Simulation summary

r2SCAN predicts that a CaRu2Ga3(130) slab (Cmcm, orthorhombic) has a surface energy of 1.38 J/m2.

r²SCAN+rVV10 gives GdCrB4 (Pbam) a bulk modulus of 202 GPa.

r²SCAN+rVV10 gives TlV2Te4 (C2/m) (remark: the magnetic order is undecided) a magnetic moment of 0.00 μB/atom.

HSE06 predicts that CaSnSe2 (P4/mmm, tetragonal) (remark: without spin-orbit coupling) has a calculated band gap of 0.00 eV.

Experimentally, SiC (phase not stated) has a cohesive energy of 1230 kJ/mol (298 K, enthalpy of atomization at 25 C). diffusion Monte Carlo on cohesion (with LDA's fixed nodes) gives 24R-SiC a cohesive energy by diffusion Monte Carlo of 6.50 eV per atom.

r2SCAN gives V2AlN (P63/mmc, hexagonal) a magnetic moment of 0.00 μB/atom.

r2SCAN gives Sc3AlC2 (P63/mmc) a bulk modulus of 85 GPa.

r2SCAN gives a Zr5Al3N(11-21) slab (P63/mcm, hexagonal) a surface energy of 1.92 J/m2.

r2SCAN predicts that LiMgAs (P4/nmm, tetragonal) has a calculated band gap of 1.78 eV.

r2SCAN gives ErMnSi (Pnma) a bulk modulus of 89 GPa.

r²SCAN+rVV10 gives a BaSeF(311) slab (Cmce, orthorhombic) an ionization potential of 3.96 eV.

r2SCAN predicts that Sr2Fe2Ge2N (C2/m, monoclinic) has a calculated band gap of 0.00 eV.

r2SCAN gives Sc3Al5O12 (Ia-3d, cubic) a formation energy of -3.49 eV/atom.

When Mo (Im-3m) is measured, the density is 10240 kg/m³, or 10.24 g/cm³ and the cohesive energy is 157.3 kcal/mol (bcc, enthalpy of atomization). r2SCAN gives Mo (Im-3m, cubic) a density of 10.19 g/cm³, an energy above competing phases of 2 meV/atom, a cohesive energy of 5.63 eV/atom and a states at Fermi level of 0.55 per eV per atom.

As measured, ScF3 (Pm-3m) has a density of 2.5 g/cm³ and a cohesive energy of 5.86 eV per atom (heats of formation). r2SCAN gives ScF3 (Pm-3m) a density of 2.59 g/cm³, an energy above competing phases of -4220 meV/atom and a cohesive energy of 5.92 eV/atom.

r2SCAN gives Hf6Al7 (R-3m) a formation energy of -0.49 eV/atom.